Computed values

Calculations on the gas-phase dissociative ionization e⁻ + W(CO)4(SMe2) → W(CO)3(SMe2)⁺ + CO + 2 e⁻ with ωB97M-V//ωB97X-D3(BJ) (remark: not checked against measurements; far from the other functionals) yield an E_th (thermochemical, 0 K) of 8.76 eV. Calculations on polar orthorhombic (Pca21) HfO2 with Al on 6.25% of the cation sites and compensating vacancies on 1.56% of the O sites ((111) film at -1% biaxial strain, one quasi-random Hf30Al2O63 cell, uniform polarization reversal with oxygen crossing the cation planes, through Pbcm) with GGA-PBEsol (remark: not checked against measurements) yield a switching barrier E_b of 145.8 meV per formula unit, an energy of the switched state referenced to the as-built state, dopants staying on the same sites of 8.6 meV per formula unit and a P_sp (half the switching charge along c) of 70.9 μC/cm2. Calculations on Mn at the (10-12)[1-210] symmetric tilt boundary in hexagonal close-packed Ru (on Ru sites, solute coverage 5.84 atoms/nm²) with PBEsol + Landauer transport (remark: the same calculation in r2SCAN missed its lab check on pure metals' clean boundaries; the functionals differ widely on the added resistance; what a magnetic solute adds depends strongly on the functional; the functionals differ on the solute's moment; may not be converged; its magnetic state is unsure) yield a spin-resolved specific resistance (spin up) of 1.01 fΩ m² and a specific resistance of the spin-down channel of 1.01 fΩ m². Calculations on an O atom (neighbours In at 2.09 Å (which has 5 O), In at 2.17 Å (6 O), In at 2.22 Å (5 O); 3.27 Å from the defect) at an O vacancy (charge +1; the missing O was bonded to 3 In; nearest metals In at 2.3 Å, In at 2.4 Å, In at 2.8 Å, In at 3.0 Å and In at 3.2 Å) in indium zinc oxide (amorphous, 5 In per 1 Zn) with LAK on r²SCAN geometries (remark: not checked against measurements; a learned potential made the glass; it may ionize in a larger cell; this form is never the stable one in HSE06) yield an A_iso(¹⁷O) of -54.6 MHz, a principal value of A(¹⁷O) with the smallest magnitude of -44.4 MHz, an intermediate-magnitude ¹⁷O A-tensor principal component of -45.0 MHz and a largest-magnitude ¹⁷O A-tensor principal component of -74.3 MHz. Calculations on gaseous CHFI2 (name: fluorodiiodomethane) with B2GP-PLYP-D3(BJ)//ωB97X-D3(BJ) yield a vertical IE of 9.36 eV. With rev-vdW-DF2, we obtain for Hacac adsorbed on Si-terminated MnP-type RhSi(011) (axes b < a < c) (Hacac: acetylacetone (enol)) an adsorption zero-point energy difference, adsorbed minus free state of 0.01 eV, a net Bader charge of the adsorbate of -1.29 e, an adsorbate-induced work function change, one adsorbate per 1.58 nm² of -0.01 eV and a highest harmonic vibrational frequency of the adsorbate of 3567 cm^-1. With rev-vdW-DF2 on r²SCAN+rVV10 geometries, we obtain for Re adatom on suspended graphene with a 5-7 tilt grain boundary (misorientation angle 21.8°) (remark: not checked against measurements; assumes that the spin changes freely) a permeation barrier across the sheet, referenced to the landing site of 2.14 eV. Calculations on Cl substituting for Co at the coincidence interface of B20 CoSi(001) with Ta-terminated WC-type TaN(0001) (one solute atom per 1.54 nm², matched at 8:21 surface cells, rotated by 0°, TaN strained by -0.5% and -1.5%) with GGA-PBEsol (remark: not checked against measurements; an idealized interface, with no sites tried inside the TaN; the interface was relaxed in a higher electronic state) yield a min E_seg vs. substitutional solute in bulk CoSi (E_seg < 0: segregation favored) of -3.14 eV. With r²SCAN ΔSCF on HSE06 geometries, we obtain for a Si atom (bonded to 1 O at 1.69 Å and 3 Si at 2.35 to 2.45 Å; 1.7 Å from the defect's centre; 2.6 Å into the Si from the interface) at a regular Si-Si bond with added S (charge 0; 1.6 Å into the Si from the interface) in a stack of model 2 of the SiO2/Si(001) interface (remark: atoms' shifts narrowly missed their lab check; one small model of the interface; the passivant doesn't stay bonded at the defect; the named bond stays whole, and another breaks; the frozen core made Si's shifts 12% too large in test molecules) a binding-energy shift of the Si 2p photoemission line from its mean position in the defect-free Si interior of 1.03 eV. Calculations on oxygen vacancy in amorphous gallium–zinc oxide (Ga:Zn atomic ratio 1:2) (156-atom model no. 4) with HISS + transition-state theory with r²SCAN prefactors (remark: a learned potential made the glass; not checked against measurements; the highest saddle's energy is only estimated) yield a log10 of the defect diffusion coefficient in cm²/s for charge state +2 at 100 °C of -27.5, a log10 of the defect diffusion coefficient in cm²/s for charge state +2 at 200 °C of -21.7, a log10 of the defect diffusion coefficient in cm²/s for charge state +2 at 300 °C of -17.9 and a log10 of the defect diffusion coefficient in cm²/s for charge state +2 at 400 °C of -15.2. Calculations on an O vacancy near the interface of SiO2 on 4H-SiC(11-20) (0.6 Å into the amorphous SiO2 from interface 2, at a site bonded to 1 C + 1 Si) with HSE (remark: one site in one model; this method missed its lab check) yield a Hubbard U of the defect level, U_eff, with q = +1 as the middle charge state of 1.41 eV. With DD-PBE0 on HSE06 geometries, we obtain for a nitrogen interstitial in w-aluminium nitride (charge +2, spin 1/2, about C1 symmetry, nucleus: N with 4 Al at 1.82 to 1.91 Å, 3.64 Å from the atom with the most spin) an a_iso(¹⁴N) of 5.05 MHz, a dipolar hyperfine coupling T of ¹⁴N (A∥ = A_iso + 2T) of 1.53 MHz, a ¹⁴N NQCC of -0.45 MHz and an integrated spin magnetization in the atom's Voronoi volume of 0.026 electrons. Calculations on pseudomorphic Ta on Hf(0001) with GGA-PBEsol (remark: the same calculation in r2SCAN+rVV10 missed its lab check on wetting) yield a ΔE_f (ML 1) per atom vs. unstrained bulk metal, negative for wetting of 0.87 eV, a differential formation energy per atom of monolayer 2 (reference: unstrained bulk metal) of 0.13 eV, a differential formation energy per atom of monolayer 3 (reference: unstrained bulk metal) of 0.27 eV, an excess surface energy of the monolayer-covered substrate over the bare substrate, bulk-metal reference of 1.62 J/m^2, a cohesive energy per atom of the first monolayer on the substrate, including film–substrate bonding, vs. free atoms (positive = bound) of 8.06 eV and an energy change per atom on swapping the first monolayer with the substrate's outermost layer of -0.34 eV. Calculations on zirconium ruthenium phosphide (Pnma, no. 62) (r²SCAN meta-GGA geometry, axes labelled c, a, b from longest to shortest) with r²SCAN+SOC + Boltzmann transport with a constant relaxation time (remark: the same calculation in r2SCAN missed its lab check on Hall coefficients for a constant mean free path) yield an ordinary Hall coefficient R_0 at 295 K in a weak field parallel to a (negative for electron-like carriers) of -0.941 ×10⁻¹⁰ m³/C, an ordinary low-field Hall coefficient R_H for B ∥ b at 295 K (negative for electrons) of 0.005 ×10⁻¹⁰ m³/C, an ordinary part of the weak-field Hall coefficient at 295 K for H//c (R_H < 0 if electron-like) of -0.449 ×10⁻¹⁰ m³/C and a directionally averaged low-field Hall coefficient R_0 at T = 295 K of -0.462 ×10⁻¹⁰ m³/C. With r²SCAN with HSE06 band edges, we obtain for Ge on Al's site in MgAl2O4 spinel (Fd-3m) (remark: the host's gap may be too narrow; this method missed its lab check) a charge-state transition level (+/-) referenced to the VBM of 5.46 eV and a charge-state transition level (+/-) under the CBM of 1.72 eV. With optB88-vdW on rev-vdW-DF2 geometries, we obtain for an ordered monolayer of the thiol C11H22S (R-SH → RS* + H*, R = undec-10-enyl, H* on a surface anion) on adsorbate-free α-Al2O3(0001) (remark: not checked against measurements; a small difference, which magnifies errors) a differential reaction energy per molecule from 2.56 to 3.41 molecules/nm² (negative = favorable) of -2.3 eV and a differential reaction energy per molecule from 3.41 to 5.11 molecules/nm² (negative = favorable) of -2.7 eV. Calculations on free-standing wz-ZnO(11-20) (bulk space group P6_3mc, thickness of 14 cation layers) (no adsorbates) with r²SCAN+rVV10 (remark: the same calculation in HSE06 missed its lab check; the k-mesh can miss a band edge) yield an ionization energy from the bulk VBM averaged over both surfaces of 6.25 eV. Calculations on the isolated neutral H–B diatomic system (most stable electronic state found) with scalar-relativistic r²SCAN yield an E_HOMO at R = 0.05 Å of -6.69 eV, an E_HOMO at R = 0.07 Å of -6.74 eV, an E_HOMO at R = 0.1 Å of -6.77 eV, an E_HOMO at R = 0.125 Å of -6.74 eV, an E_HOMO at R = 0.15 Å of -6.65 eV and an E_HOMO at R = 0.2 Å of -6.31 eV. With ωB97M-V/SMD//B3LYP-D4, we obtain for the second transition state in the aqueous cleavage of the Si-O bond of Si(OH)3-OSi(OH)3 (a cluster model of SiO2) by water (helped by H2PO4⁻) (3 further explicit waters, etchant at 1 mol/L, associative path; at this point: Si-O breaks and H transfer) a WBI(Si–O_leaving) of 0.41, an intrinsic atomic orbital (IAO) charge on the Si center of 1.88 e and an IAO charge on the leaving O of -0.93 e. With rev-vdW-DF2, we obtain for the elementary step HCHO* + * → CH2* + O* on Pt(111) a stretched C-O bond length in the TS geometry (bond breaking) of 2.24 Å, a ν_imag of the transition state (magnitude, slab frozen) of 356 cm^-1, a total net Bader charge of the adsorbed species in the TS geometry of -0.53 e and a zero-point energy correction to the forward activation energy of -0.09 eV. With PW6B95-D3(BJ)//ωB97X-D3(BJ), we obtain for the product complex of the gas-phase reaction Si(CH3)3(NHSi(CH3)3) + Si(NH2)(OSiH3)3 → Si(CH3)3(NHSi(OSiH3)3) + Si(CH3)3(NH2) (singlet; second reactant: a molecular model of an amino group on oxide; surface modeled: silicon oxynitride) (remark: not checked against measurements) a H_rel (298 K, separated reactants as zero) of -42.7 kJ/mol. Calculations on the gas-phase reaction Ir(C5Me5)(CO)2 → Ir(C5Me5)(CO) + CO with a collision-limit estimate on r²SCAN-D4//PBE0-D3(BJ) (remark: not checked against measurements; a ground state's spin is unsure) yield a log10(k∞,max/s⁻¹) at 200 °C of -12.7, a log10(k∞,max/s⁻¹) at 300 °C of -7.1 and a log10(k∞,max/s⁻¹) at 400 °C of -3.2. Calculations on polar orthorhombic (Pca21) ZrO2 with Y on 6.25% of the cation sites and Ta on 6.25% of the cation sites (Zr28Y2Ta2O64 SQS supercell, one configuration, matched to the polar phase's (001) plane at -2% biaxial strain, own lowest-energy orientation) with GGA-PBEsol (remark: not checked against measurements) yield a ΔE relative to the polar Pca2_1 film of -21.9 meV per formula unit. Calculations on randomly placed interstitial O atoms in IrSi (Pnma) (6.0 per 100 lattice sites) with r²SCAN on PBEsol geometries yield an electronic density of states at the Fermi energy, N(E_F) of 0.28 states/(eV atom). Calculations on Co 5-mer on clean Si(100) reconstructed p(2×2) with buckled dimers (minimum-energy surface-parallel geometry) with r²SCAN+rVV10 (remark: an atom lies within the surface; the flat form isn't level) yield a smallest Co-Co separation within the cluster of 2.32 Å, a shortest interatomic distance to Si in the surface of 2.17 Å, a Hirshfeld net spin population N↑ − N↓ of the cluster of 2.8 μ_B and a cluster–substrate binding energy excluding the relaxation of the detached cluster (positive = bound) of 13.07 eV. Calculations on zinc on the silicon site in 3C-carborundum (defect conc. 1E20/cm³, zero charge, 2 unpaired e⁻) with HSE06 (partly with r²SCAN force constants) + T-matrix and Boltzmann transport (remark: the same calculation in r2SCAN missed its lab check; leaves out scattering by the defect's spin or reorientation; may not be converged in the phonon mesh; rough, as its spin state depends on the k-points) yield a phonon thermal conductivity at 200 K of 262 W/m·K, a phonon thermal conductivity at 400 K of 159 W/m·K and a phonon thermal conductivity at 600 K of 117 W/m·K. Calculations on the reaction Hf-O + HCl → Hf-Cl + H-O of one molecule with one Hf-O bond in amorphous-phase HfSiO4 (for a single typical 2.11 Å bond, target Hf 6-fold coordinated by O, leaving O attached to 1 Si and 2 Hf at 92° and 135° to the bond) with PBE0-D3(BJ) on r²SCAN+rVV10 geometries (remark: a learned potential made the glass; the attacked bond doesn't fully break) yield a theoretical E_g(Γ) at the transition state of 6.47 eV and a theoretical Γ–Γ gap of the periodic cell in the product configuration of 6.25 eV. Calculations on baddeleyite (zirconium oxide) with r²SCAN yield a minimum principal value of the onsite force-constant tensor Φ_ii of the zirconium atom of 21.6 eV/Å², a middle eigenvalue of the on-site force-constant matrix of Zr of 22.9 eV/Å² and a Zr self-force constant along the stiffest principal axis of 23.0 eV/Å². Calculations on SiFI adsorbed on the silicon-terminated (021) face of the C49 polymorph of TiSi2 (a axis shortest, b axis longest) with RPBE//rev-vdW-DF2 (remark: the same calculation in rev-vdW-DF2 missed its lab check) yield a formation energy relative to HF(g), SiH4(g), HI(g) and H2(g) of -1.98 eV. With ωB97M-V/SMD//B3LYP-D4, we obtain for the aqueous cleavage of the Si-H bond of Si(SiH3)(PH2)(OH)-H (a cluster model of silicon with phosphorus) by water (3 further explicit waters, in pure water, associative path) (remark: this method missed its lab check) an effective activation Gibbs energy at 25 °C (maximum rise above the lowest preceding minimum, reactants included) of 101.5 kJ/mol and a base-10 logarithm of the per-bond Eyring rate (s⁻¹) in neat water at 25 °C of -5.0. With r²SCAN + T-matrix and Boltzmann transport, we obtain for Sn on In's site in zinc-blende InAs (F-43m) (charge +1, no free-carrier scattering, 1e20 defects/cm³) (remark: this method missed its lab check on dopants that give free carriers; the defect's scattering is probably a little low; the host's gap nearly or wholly closes in this functional) a phonon thermal conductivity at 200 K of 35.5 W/m·K, a phonon thermal conductivity at 400 K of 15.7 W/m·K and a phonon thermal conductivity at 600 K of 9.53 W/m·K. With PW6B95-D3(BJ)//ωB97X-D3(BJ), we obtain for the vapor-phase conversion of Zn(C2H5)2 and OH into Zn(C2H4)(C2H5) and H2O by an abstraction mechanism (remark: the same calculation in ωB97M-V missed its lab check on activation energies) a ΔH‡ (298 K, doublet path, vs. separated reactants) of -99.0 kJ/mol.